formula  space group  case  theory  Λ$_{median}$ of heat-carrying phonons [nm]  median phonon group velocity (heat-carrying modes) [km/s]  median heat-carrier lifetime [ps]
scheelite-type EuMoO$_{4}$  -  temperature: 300 K  r²SCAN  17  2.4  6.2
AgCuInGaTe$_{4}$  No. 82  temperature: 300 K  r2SCAN+rVV10  130  1.7  61
Ba$_{2}$IrO$_{5}$  No. 62  temperature: 600 K  r²SCAN  6.2  2.2  2.6
SrAg(SO4)2  P-1  at 300 K  r²SCAN  5.7  2.4  2.4
CrBO3  R-3c  at 600 K  r2SCAN+U  31  4.9  6.4
CuTaO$_{3}$  No. 12  temperature: 600 K  r²SCAN  16  2.2  7.2
Ta$_{4}$Ir$_{5}$Sb$_{5}$  No. 82  temperature: 300 K  r²SCAN  100  2.3  40
ZnMnCrS$_{4}$  No. 74  temperature: 300 K  r²SCAN  100  3.3  30